First-principles data

A neutral vacancy (VRu) (site 2 of 2) in Ru (#166) (supercell of 36 atoms) was studied in HSE06, where its density of states within about 0.4 eV of the Fermi level equals 0.719 states/eV per atom.
Within rVV10, a neutral sulfur vacancy defect (VS) (next to 1 Cr and 2 Ta) in Ta2CrS6 (#12) (supercell of 36 atoms) is found to have a mean outward shift of the defect site's first shell of neighbours of 0.420 Å and a largest shift of a host atom of 0.472 Å.
A (10-10) film of BaGa5 (about 8 Å thick, with Al for the outermost Ga) was studied in rMS-RPBEl, where its work function equals 3.98 eV.
Within MS-PBEl, the (001) surface of LiScSi2O6 (C2/c) (5.0 Å film) is found to have an electron affinity of 2.55 eV.
A (100) thin film of LaIrGeN (thickness: approx. 10 Å, indexing: ordered cell, substitution: Co for outermost Ir) was studied in r2SCAN, where its density of states within about 0.2 eV of the Fermi level equals 0.368 states/eV per atom, its spin polarisation near the Fermi level equals -16.15 % and its largest spin moment on one atom equals 1.178 μB.
A (010) thin film of AuSn4 (around 12 angstroms thick, outermost tin swapped out for germanium) was studied in r2SCAN, where its work function equals 4.32 eV.
Within PBEsol, PtPd4Ni4(100) (#139) (thickness t = 8.0 Å) is found to have a magnetic moment of 0.55 μB/atom.
Within r2SCAN, indium incorporated on the tin sublattice (InSn) in Ti3Sn (#221) (substitution level 1/8) is found to have a density of states within about 0.4 eV of the Fermi level of 1.344 states/eV per atom.
Cadmium incorporated on the magnesium sublattice (CdMg) in MgIn7 (#225) (substitution level 1/4) was studied in HSE06 (remark: doubtful), where its density of states within about 0.4 eV of the Fermi level equals 0.477 states/eV per atom.
A neutral hafnium vacancy defect (VHf) in Sc4HfNi5 (#123) (supercell of 40 atoms) was studied in PBEsol, where its density of states within about 0.4 eV of the Fermi level equals 0.718 states/eV per atom.
Within rVV10, Sn substituting for P (site 1 of 2) in Ga5P3Sb2 (Imm2) (1 in 9) is found to have a calculated gap between filled and empty levels of 0.000 eV.
MgMo4Ir5(110) (#123) (thickness t = 3.9 Å) was studied in HSE06, where its calculated band gap equals 0.00 eV.
La3V2N6(101) (#139) (thickness t = 7.6 Å) was studied in r2SCAN, where its surface energy equals 1.30 J/m2.
Within LDA, the neutral carbon interstitial (C(i)) in Y5Ge3 (#69) (supercell of 32 atoms, under yttrium-rich conditions) (remark: doubtful: it includes the strain energy of another functional's geometry) is found to have a formation energy of 0.25 eV.
Within r2SCAN+rVV10+SOC, MgSc2In (Cmcm) is found to have a density of states within about 0.4 eV of the Fermi level of 0.721 states/eV per atom.
Within r2SCAN+D3(BJ), NaBH3(110) (#2) (thickness t = 11.2 Å) is found to have an ionization potential of 5.25 eV.
Within MACE-MPA-0 (machine-learned potential), vanadium incorporated on the molybdenum sublattice (8-fold site) in Nb3WMo2Co7 (#160) (substitution level 1/8) is found to have a substitution energy of -0.08 eV.
HgBiAs(11-20) (#160) (thickness t = 8.0 Å) was studied in PBEsol, where its electron affinity equals 3.89 eV.
Gold incorporated on the titanium sublattice (AuTi) (site 1 of 2) in La4Ti3O12 (#148) (substitution level 1/6) was studied in HSE06, where its lattice constant a equals 5.599 Å, its lattice constant c equals 26.27 Å, its mean distance from the doped site to its 6 nearest neighbours equals 2.071 Å and its change in volume per atom equals 1.898 %.
Within HSE06, C substituting for N in In5N2As3 (Cm) (1 in 6) is found to have a substitution energy of 1.96 eV.
Within PBEsol, the (001) surface of Sc5Co2 (C2/c) (9.5 Å film) is found to have a work function of 3.44 eV.
Within r2SCAN, iodine incorporated on the sulfur sublattice (IS) (site 3 of 3) in Cu2SnS3 (#9) (substitution level 1/18) is found to have a substitution energy of 1.03 eV.
Within r2SCAN, a neutral tantalum vacancy defect (VTa) in Ta2Fe3Sn (#194) (supercell of 36 atoms) is found to have a density of states within about 0.4 eV of the Fermi level of 0.760 states/eV per atom, a spin polarisation near the Fermi level of 26.73 %, a net spin moment of the cell of 37.38 μB and a largest spin moment on one atom of 2.418 μB.
Within MACE-MPA-0 (machine-learned potential), InGeGaTe3 (P3m1) is found to have a bulk modulus of 42 GPa.
Within HSE06, BaSr3Cu2As2O2 (#6) is found to have a shear modulus (Hill average) of 35.32 GPa, a Young's modulus (Hill average) of 87.89 GPa, an energy of mixing from Ba2CuAsO and Sr2CuAsO in the P21/m structure of 17.38 meV/atom, a Poisson's ratio (Hill average) of 0.244, a longitudinal speed of sound in a polycrystal of 4.430 km/s and a transverse speed of sound in a polycrystal of 2.578 km/s.
SrZn2F6 (#12) was studied in PET-MAD-S 1.6 (machine-learned potential) (remark: without LO-TO splitting), where its highest zone-center phonon equals 469 cm-1.
Within N12, La2Au3 (#139) is found to have a density of states within about 0.4 eV of the Fermi level of 0.753 states/eV per atom.
Within r2SCAN, antimony incorporated on the cadmium sublattice (SbCd) in tetragonal Cu2CdGeSe4 (substitution level 1/5) is found to have a net spin moment of the cell of 1 μB and a largest spin moment on one atom of 0.266 μB.
RuRhCo (#107) was studied in HISS (remark: doubtful: the cells may be in different spin or electronic states, so their differences needn't come from the stated change), where its magnetic moment equals 1.16 μB/atom.
Within LDA, NiBi2O6(001) (#136) (thickness t = 14.7 Å) is found to have a work function of 5.35 eV.
ScZrP2(11-20) (#166) (thickness t = 7.4 Å) was studied in r2SCAN, where its work function equals 3.96 eV.
Within r2SCAN, SrCa3Rh2Ag2N2 (#69) is found to have a bulk modulus of 78 GPa.